First-principles data

Formula; Symmetry; Method; Remark; Result
Na2BaO2; No. 164; r²SCAN; -; m_e* 0.39 mₑ
Ni4CuAgAl6; No. 12; r²SCAN; -; ΔH_f -0.5 eV atom⁻¹
Cd7SeTe6; No. 160; PET-OMAD-S (machine-learned potential); without LO-TO splitting; highest optical phonon frequency at Γ 182 cm^-1
LaRh2In2B; No. 123; r²SCAN; -; ΔH_f -0.6 eV atom⁻¹